Simulation summary

Calculations on CoPtCu5 (Cm) (under biaxial strain of +1% in the (001) plane) with PBEsol yield a theoretical electronic band gap of 0.00 eV.